DFT results

| formula | case | method | remark | activation energy (E<sub>a</sub>) relative to the adsorbed reactant state [eV] |
|---|---|---|---|---|
| HI* → H* + I* on F-precovered Ir(111) (13.6 F/nm²) | 1.03 nm² of surface per periodic cell | RPBE//rev-vdW-DF2 | an adsorbed state may be short-lived | 0.35 |
| surface reaction CH<sub>2</sub>CHCH<sub>2</sub>_ads → CH<sub>2</sub>CHCH_ads + H_ads on single-crystal Rh(100) | - | optB88-vdW//rev-vdW-DF2 | the same calculation in rev-vdW-DF2 missed its lab check | 0.44 |